With r2SCAN+rVV10, we obtain for a parallel bilayer of H-MoTe2 sliding from AbA BcB to AbA CaC stacking (sites lettered from the bottom, anions in capitals) (remark: not checked against measurements) a monolayer 2D elastic constant C11 of 90.9 N/m and a monolayer 2D elastic constant C12 of 20.8 N/m.
With transition-state theory on rev-vdW-DF2//r2SCAN+rVV10, we obtain for the reaction Ru(EtCp)2 → C14H17Ru* + H* (by C-H scission; Ru(EtCp)2 = bis(ethylcyclopentadienyl)ruthenium) at a full inhibitor layer of aniline (bound by aniline → C6H6N* + ½ H2; 2.6 per nm²) on bare Mo(110) (1.54 nm² cell, gas at 10 Pa) (remark: not checked against measurements; a product has no bond to the surface, and might desorb; an unconfirmed saddle; assumes that the H is carried off; other bonds change too; with estimated vibrations) a log10 of the net turnover frequency in s⁻¹ at 150 °C, neglecting competing reactions of -21.1, a log10 of the net turnover frequency in s⁻¹ at 250 °C, neglecting competing reactions of -17.4 and a log10 of the net turnover frequency in s⁻¹ at 350 °C, neglecting competing reactions of -14.8.
Calculations on an O atom (bonded to 1 Ga and 3 Zn at 1.84 to 2.20 Å) in amorphous oxide of Ga and Zn in the atomic ratio 1:2 (quenched structure 1, no defects) with r2SCAN with semicore states (remark: such values missed their lab check; a learned potential made the glass; the sign means little, as η is near 1) yield a ¹⁷O quadrupolar coupling constant C_Q of -3.36 MHz.
With PBEsol + transition-state theory with r2SCAN vibrations, we obtain for a Si<sub>i</sub> center in RhSi in Pnma (remark: the same calculation in r2SCAN missed its lab check on diffusion in compounds) a log10 D<sub>d</sub> ∥ b (defect diffusivity in cm²/s, T = 300 °C) of -6.3.